Simulation summary

Compound; Symmetry; System; Theory; Cell volume per atom [Å3/atom]
Ti2S3Se; P-3m1; -; r2SCAN+D3(BJ); 19.8
VCo3S4; No. 215; -; hybrid DFT (HSE06); 16.6
Ta4CuNi2; No. 65; -; EAM (force field); 14.9
Cd3Sc3Sb3SeS2; No. 8; -; hybrid DFT (HSE06); 31.1
RbMgTeI; No. 156; -; PET-OMAD-S (machine-learned potential); 39.2
Ti2IrCu5; No. 21; -; TM; 12.8
CaAl2Sb2; No. 166; -; DFT (PBEsol); 28.0
RbNaZn2P2; No. 99; -; B3PW91; 23.3
InAl4SbAs4; No. 160; -0.5% biaxial strain in the (11-20) plane; DFT (r2SCAN); 25.0
Hf3TiRh4Sb4; No. 215; -; DFT (PBEsol); 19.8
ZrMoSi6; No. 123; -; DFT (r2SCAN); 14.7
MgVGe; P4/nmm; at 4 GPa; MS-PBEl; 16.1
InGaSb2; No. 156; -; DFT (r2SCAN); 32.0
Zr3AuZn2; No. 123; -; DFT (PBEsol); 18.3
MoAl; No. 227; -; vdW-DF2; 15.8
CGa4Cl6O; R3m; -; r2SCAN+D3(BJ)-ATM; 25.4
CdZn2Te3; No. 156; at 1.5 GPa; r2SCANh; 29.7
Sr5Mg; No. 187; -; PET-OMAD-S (machine-learned potential); 47.5
Pt5AlSn; No. 123; -; hybrid DFT (HSE06); 16.6
CsSnSb; No. 160; -; mBEEF; 42.8
LaInO; No. 129; -; DFT (PBEsol); 23.0
Mg2Al2Te4Se; No. 164; -1% uniaxial strain along [1-100]; rVV10; 29.3
TiNbZn2; No. 123; -; rev-vdW-DF2; 15.6
In6PAs4Sb; No. 156; -; DFT (PBEsol); 28.7
FrKBr2; No. 166; -; vdW-DF2; 45.0
ZrRuFeGe; F-43m; -; hybrid DFT (HSE06); 14.3
CaScZn4; Pmmm; +2% biaxial strain in the (001) plane; r2SCAN+D3(BJ); 18.9
Sn3Ge3Se2Te4; No. 8; at 3 GPa; rVV10; 28.0
ZrTa3C4; No. 139; -; AM05; 11.3
MgCd2ZnS4; R3m; -; GAM; 24.4
La2Zn2Al4SiGe; No. 38; -; rev-vdW-DF2; 20.0
Mg3ZnTe4; No. 215; +4.5% biaxial strain in the (111) plane; DFT (PBEsol); 33.6